Simulation summary

When lead(II) selenide (PbSe) (Cmcm, no. 63) (+2.4% uniaxial strain along [100], other dimensions held) is calculated with rev-vdW-DF2, the E_strain is 3.908 meV/atom and the longitudinal stress in uniaxial tension (+) or compression (−) is 1.810 GPa. When ZrHfCo4Si4 (C2/m, no. 12) (+1% biaxial strain in the (010) plane) is calculated with MACE-MPA-0 (machine-learned potential), the E_strain is 2.848 meV/atom and the average in-plane stress (tensile positive) is 3.285 GPa. We ran MACE-MPA-0 (machine-learned potential) on rock-salt AgCl (Fm-3m) (-3% biaxial strain in the (111) plane, other dimensions held) and found that its E_strain is 11.83 meV/atom and its average in-plane stress (tensile positive) is -3.010 GPa. We ran SevenNet-0 (machine-learned potential) on InScYN3 (C2/m, no. 12) (+0.75% shear strain between [010] and [001]) and found that its E_strain is 0.204 meV/atom and its stress in shear is 0.661 GPa.